Compound, Space group, System, Method, Remark, Result
zinc-blende gallium arsenide, -, "beryllium substituting for gallium paired with sulfur substituting for arsenic (Be_Ga–S_As), global-minimum configuration found for each charge state", HSE, -, "formation energy relative to the unstrained crystal at -1.5% hydrostatic volume strain, defect charge 0 -118 meV; formation energy relative to the unstrained crystal at +1.5% hydrostatic volume strain, defect charge 0 112 meV; change in defect formation energy at -2% biaxial strain in the (001) plane for charge state 0 -189 meV; change in defect formation energy at +2% biaxial strain in the (001) plane for charge state 0 164 meV; ΔE^f (q = 0, σ ∥ [110], ε = -1%) -45 meV; ΔE^f (q = 0, σ ∥ [110], ε = +1%) 42 meV"
hexacoordinate site on the (01-12) face of GaF3, -, "ligand transfer F* + Hacac → acac* + HF, which hands acac to a top Ga atom (originally bonded to 6 F), A = 2.01 nm² per surface cell", RPBE//r2SCAN+rVV10, not checked against measurements, adsorption energy of the unreacted molecule (negative = exothermic) -0.81 eV; reaction energy from the separated reactants to the separated products -0.17 eV
zinc selenide (ZnSe), F-43m, "under (111)[11-2] shear, all other stress components relaxed", GGA-PBEsol, not checked against measurements; another distortion may set in much earlier, shear strain (engineering) at peak stress 49 %
the aqueous cleavage of the Ta-O bond of TaO(OH)2-OTaO(OH)2 (a cluster model of Ta2O5) by HF2⁻, -, "no further explicit waters, etchant at 1 mol/L, a path on which the metal first binds the new group", PBE0-D3(BJ)/SMD//B3LYP-D4, "this method missed its lab check; includes the metal's uptake of water; the metal may hold too few waters; with so few waters the separated reactants lie too high, so the etchant seems too reactive; forms with a further bridge, which can be much lower, were left out", "complexation free energy at 25 °C (reactant complex minus separated reactants) -3.9 kJ/mol; free energy of TS1 (Ta–F formation with H transfer) relative to the isolated reactants at 25 °C 8.6 kJ/mol; free energy of intermediate 1 (bond not yet cleaved, new ligand other than water bound to the metal) at 25 °C with respect to the separated reactants -46.4 kJ/mol; Gibbs free energy of the second intermediate (bond intact, new non-water ligand on the metal) relative to the separated reactants at 25 °C -95.9 kJ/mol; relative free energy of the product complex (PC) at 25 °C, with the sum of the isolated reactants set to zero -56.3 kJ/mol"
zincite (zinc oxide), -, "aluminum substituting for zinc paired with tin substituting for zinc (Al_Zn–Sn_Zn), charge +1, Cs symmetry, local vibrational mode: the highest of 7, mainly a stretch of O-Al", HSE06 at r2SCAN's lattice, "its lab check passed, but had no case like this; the structure may be metastable in r2SCAN", harmonic frequency ω 748 cm⁻¹
amorphous In-Zn-O with In:Zn = 2:1, -, "O atom (bonded to 3 In; 2.68 Å from the defect) at an O vacancy holding one H (charge +1; as H on metal; the missing O was bonded to 4 In; nearest metals In at 1.9 Å, In at 2.4 Å, In at 2.4 Å, In at 2.8 Å and Zn at 3.5 Å)", HSE06 on r2SCAN geometries, such values missed their lab check; a learned potential made the glass, NQCC C_Q for ¹⁷O 4.51 MHz
reaction Ti(CH3)2(Cp)* → Ti(CH3)2* + (Cp)* on Si/Ti-terminated C54-TiSi2(131) (axes a < b < c), -, -, rev-vdW-DF2, a much lower path may exist; DFT didn't follow the whole path, "Ti-C bond length in the transition state (breaking bond) 2.44 Å; abs(ν_imag) at the TS, rigid slab 52 cm⁻¹; Bader charge on the adsorbate in the transition state (net) -1.20 e; change in forward activation energy on including zero-point energy -0.20 eV"
rs-AlN with 8.33 cation% Sr and 8.33 cation% Ti, -, "zero stress, one Al40Sr4Ti4N48 special quasirandom structure (SQS)", LDA, not checked against measurements, cell parameter a 4.156 Å
amorphous In-Zn oxide (In:Zn = 5:1), -, "O atom (bonded to 1 In and 3 Zn; 3.18 Å from the defect) at an O vacancy holding one H (charge +1; as H on metal; the missing O was bonded to 2 In and 1 Zn; nearest metals Zn at 1.9 Å, In at 2.2 Å, In at 2.6 Å, Zn at 2.7 Å and In at 3.3 Å)", HSE06 on r2SCAN geometries, such values missed their lab check; a learned potential made the glass; includes a lasting rearrangement of the glass, NQCC C_Q for ¹⁷O 0.51 MHz
CH2CF2 on Ir(100), -, -, rev-vdW-DF2, -, adsorption-induced change in zero-point energy 0.01 eV; net Bader charge of the adsorbate -0.27 e; work function shift on adsorption at 1 adsorbate per 1.19 nm² 0.01 eV; ω_max of the adsorbate (harmonic) 3040 cm⁻¹
"hydroxylated (-111) surface of monoclinic HfO2, bearing 2.3 terminal and 2.3 bridging OH groups per square nanometre", -, "reaction O-H* + O-AlMe(OiPr)* → (O)2Al(OiPr)* + CH4 (later ligand exchange; following O-H* + AlMe2(OiPr) → O-AlMe(OiPr)* + CH4; the grafted Al is bonded to one O and one OH of the surface), lateral cell area of 1.31 nm²", r2SCAN+rVV10, this method missed its lab check on barriers, "energy barrier 1.70 eV; Ea,rev (from adsorbed products) 1.03 eV"
the aqueous oxidation of the Si-Si bond of SiH(OSiH3)(SiH3)-SiH3 (a cluster model of silicon's native oxide) by H2O2 with HF, -, "3 further explicit waters, etchant at 1 mol/L, its parts already together, multistep oxidation", ωB97M-V/SMD//B3LYP-D4, this method missed its lab check, "complexation free energy at 25 °C (reactant complex minus separated reactants) 27.9 kJ/mol; G_rel of the intermediate (adduct, 25 °C, separated reactants as reference) 74.6 kJ/mol; relative Gibbs energy of TS2 at 25 °C (forming Si–O, breaking Si–Si and O–O, 2 H transfers, separated reactants = 0) 107.4 kJ/mol; relative free energy of the product complex (PC) at 25 °C, with the sum of the isolated reactants set to zero -504.0 kJ/mol"
wet-etch reaction in which aqueous OH⁻ breaks the Ge-Ge bond of germanium modeled as a GeH2(GeH3)-GeH3 cluster, -, "6 extra explicit H2O, [etchant] = 1 M, direct route, no adduct", ωB97M-V/SMD//B3LYP-D4, this method missed its lab check; ωB97M-V's barriers for Ge and SiGe are far above those from measured etch rates, gas-phase electronic component of the free-energy barrier at 25 °C 12.8 kJ/mol; implicit-solvent correction to the activation free energy at 25 °C 50.9 kJ/mol; zero-point component ΔE_ZPE of the Gibbs activation energy at 25 °C -5.5 kJ/mol; thermal enthalpy correction to ΔG‡ (excluding ZPE) at 25 °C 1.4 kJ/mol; entropic barrier −TΔS‡ at 25 °C 49.0 kJ/mol
migration of sulfur in the plane of the coincidence interface between Rh(111) and the N-terminated (111) face of TiN, -, "domain-matched at 16:13 surface unit cells, 13.9° twist, TiN carrying strains of -0.4% and -0.4%", RPBE, the same calculation in r2SCAN missed its lab check; an idealized interface, "energy of substitutional S relative to the lowest-energy S configuration there 0.02 eV; energy of substitutional S paired with an Rh-site vacancy, relative to the lowest-energy S state there 0.00 eV"
Ta-site Ge in amorphous Ta50Si20N30, -, avg. over sites, r²SCAN, a learned potential made the glass, QTAIM charge of Ge -0.03 e; QTAIM atomic volume of Ge 16.5 Å^3; Ge magmom 0 μB; nearest-neighbor distance of Ge 2.14 Å
lithium fluoride (LiF), Fm-3m, "under (110)[1-10] shear, all other stress components relaxed", HSE06 on r2SCAN geometries, past the first instability in r2SCAN; on a coarse k-mesh that may miss the band edges, energy gap Eg at the strain of maximum r2SCAN stress 10.51 eV
clean (100) surface of MgO, -, "C atom (bonded to 3 H and N; one of 2 alike) of intact adsorbed SiH3(NMe2), surface coverage 0.71 nm⁻²", r2SCAN on r2SCAN+rVV10 geometries, -, "ground-state Bader charge of C 0.36 e; net Bader charge of the core-ionized carbon atom, core-hole charge included -0.78 e; adsorbate Bader electron gain in the core-hole state (overstates charge transfer) 0.12"
aqueous cleavage of the Si-O bond of SiF3-OSO2OH (a cluster model of SiO2 in sulfuric acid) by water (helped by H3PO4), -, "plus 3 explicit H2O, etchant conc. 1 M, proceeding associatively", ωB97M-V/C-PCM//B3LYP-D4, this method missed its lab check; a lower path may exist, "ΔG‡(25 °C, largest rise from reactants or any earlier minimum) 31.5 kJ/mol"
O-deficient site (V_O) with added H close to the a-HfO2/a-SiO2 interface, -, 2.7 Å from interface 1 on the amorphous HfO2 side, TASK, one site in one model; the glass itself may hold the carrier; includes a wider rearrangement of the stack; the same calculation in HSE06 missed its lab check, (+1/-1) charge transition level above the a-HfO2 VBM 4.37 eV
"Si dangling bond (backed by one Ge, one O and one Si) near the interface of HfO2/SiO2 on Si0.5Ge0.5(001) strained to Si", -, "0.4 Å into the Si0.5Ge0.5 from interface 4, the lower (001) face of Si0.5Ge0.5 against SiO2, total charge 0, reaction: Si• + HF → Si-F + H", HSE, one path at one site in one model; not checked against measurements, ΔE_rxn (separated reactants → separated products) -0.28 eV
gas-phase protolysis Ta((CH3)3CN)(N(CH3)2)3 + (CH3)3CNH2 → Ta((CH3)3CNH)((CH3)3CN)(N(CH3)2)2 + HN(CH3)2, -, -, ωB97M-V//ωB97X-D3(BJ), this method missed its lab check on transition metals' reaction enthalpies, enthalpy of reaction at 298 K -3.1 kJ/mol; ΔG of reaction at 100 °C and 1 bar -2.0 kJ/mol; ΔG of reaction at 200 °C and 1 bar -1.2 kJ/mol; ΔG of reaction at 300 °C and 1 bar -0.2 kJ/mol; ΔG of reaction at 400 °C and 1 bar 0.8 kJ/mol
Si4O5N2/Si(001) interface, -, "Si atom (bonded to 1 P at 2.29 Å and 3 Si at 2.32 to 2.34 Å; bonded to the added P; 2.3 Å into the Si from the interface) at a Si dangling bond (backed by three Si, a model of the Pb1 centre) with P in place of the Si (charge 0; 0.9 Å into the Si from the interface) in a stack", HSE06 ΔSCF, atoms' shifts narrowly missed their lab check; one small model of the interface; the frozen core made Si's shifts 12% too large in test molecules, XPS binding-energy shift of Si 2p from the same atom's defect-free value 0.42 eV
amorphous SiO2 with 4.1 OH/nm², -, "band of the Si-O stretch of OH bonded to Hf and Si (one mode per cell) at the reacting site after the step O-H* + O-Hf(OH)3* → (O)2Hf(OH)2* + H2O (earlier: HfCl4 binds at O-H and loses Cl as HCl, then H2O replaces the grafted group's Cl with OH, releasing HCl (three times)), A_cell = 1.5 nm²", r2SCAN+rVV10, "not checked against measurements; one small patch, and a learned potential made the glass; the product may have lower forms", IIR per cell (E ⊥ surface) 6.6 km/mol
a parallel bilayer of H-WTe2 on SnS2 with its upper layer shifted 5/6 of the cell's long diagonal from AbC CaC stacking, -, "sites lettered from the bottom, anions in capitals, strained to a common lattice, AbC AbA is at 1/3", r2SCAN+rVV10, "not checked against measurements; rough, as the gap is nearly or fully closed", energy relative to AbC AbA stacking 42.66 meV per unit cell; interlayer spacing d (between the facing atomic planes) 3.698 Å; electrostatic potential offset between vacuum plateaus (top minus bottom) 183.3 mV
"Si(111) slab with F surface coverage of 19.5 atoms per square nanometre, built from the bare (2×2) surface with adatoms and rest atoms", -, A = 1.53 nm² per surface cell, r2SCAN+rVV10, "a rebuilt layer, which a real surface needn't reach", "mean net atomic charge (Bader) before modification, surface Si that gains 1 added F neighbors 0.05 e; average Bader charge on surface Si atoms with 1 added F, after surface modification 0.74 e; mean Si–Si back-bond length before modification, for back bonds that stay intact, surface Si bonded to 1 of the added F 2.405 Å; average length of the unbroken Si–Si back bonds after surface modification, for surface Si atoms with 1 added F attached 2.373 Å"
polar o-Hf0.25Zr0.75O2 with 6.25% of the cations replaced by Ti, -, "zero stress, one Zr23Hf7Ti2O64 special quasirandom structure (SQS)", HSE, not checked against measurements, cell parameter a 5.269 Å; b 5.032 Å; lattice constant c 5.066 Å
wurtzite gallium nitride, -, "lithium substituting for gallium paired with magnesium substituting for gallium (Li_Ga–Mg_Ga), total magnetic moment 2 μB for q = +1 and 1 μB for q = 0", r²SCAN, the same atoms are lower as another defect; the spin is unsure, configuration-coordinate difference ΔQ between the q = +1 and q = 0 equilibrium geometries 2.00 amu^½ Å; ΔR_max between charge states +1 and 0 0.11 Å
single Al adatom on the adsorbate-free W-terminated WC(0001) face, -, -, rev-vdW-DF2, the same calculation in r2SCAN+rVV10 missed its lab check on barriers, activation energy for adatom hopping along the easiest direction 0.147 eV
Mo(PhEt)2 adsorbed on Mo(110) precovered with 9.1 CO per nm², -, "1.75 nm² cell, PhEt: ethylbenzene", rev-vdW-DF2, "includes a transfer of charge that depends on the cell, and is probably overstated", "largest C-C bond length inside the adsorbate 1.53 Å; r_max(Mo–C), adsorbate-internal bonds 2.32 Å"
amorphous In-Ga-Zn oxide (In:Ga:Zn = 1:3:6), -, "Ga atom (bonded to 5 O at 1.90 to 1.98 Å), defect-free, quenched sample 6", r2SCAN with semicore states, such values missed their lab check; a learned potential made the glass, NQCC C_Q for Ga-71 8.3 MHz
Sc at the coincidence interface of Cu(111) with Ru(0001), -, "one solute atom per 0.72 nm², matched at 13:12 surface cells, rotated by 16.1°, Ru strained by -2.7% and -2.7%", GGA-PBEsol, "the same calculation in r2SCAN missed its lab check; an idealized interface, with no sites tried inside the Ru; the conductor would break within itself first", "Rice-Wang ΔW_sep per solute, solute retained on the cleaved Ru surface (< 0 embrittling) -0.38 eV"
H at an interstitial site in amorphous In-Si oxide (In:Si = 14:1 at. ratio), -, mean across samples, HSE06 (relaxed in HSE06) + transition-state theory with r2SCAN prefactors, "a learned potential made the glass; the activation energy is too high, to judge by measurements on In-Ga-Zn oxides", "log10 of the defect diffusion coefficient in cm²/s at 100 °C, with the Fermi level at the CBM and trapping at charge -1 -17.8; log10 of the defect diffusion coefficient in cm²/s at 200 °C, with the Fermi level at the CBM and trapping at charge -1 -14.4; log10 of the defect diffusion coefficient in cm²/s at 300 °C, with the Fermi level at the CBM and trapping at charge -1 -12.1; log10 of the defect diffusion coefficient in cm²/s at 400 °C, with the Fermi level at the CBM and trapping at charge -1 -10.5"